Computed values

| Formula | Space group | Case | Functional | S at carrier concentration 1e+18 cm⁻³ and T = 600 K [μV K⁻¹] | S at carrier concentration 1e+19 cm⁻³ and T = 600 K [μV K⁻¹] | S at carrier concentration 1e+20 cm⁻³ and T = 600 K [μV K⁻¹] | S at carrier concentration 1e+21 cm⁻³ and T = 600 K [μV K⁻¹] |
|---|---|---|---|---|---|---|---|
| tetragonal In5AgTe8 | P-42m, #111 | holes | HSE06 + SOC | 573 | 382 | 229 | 102 |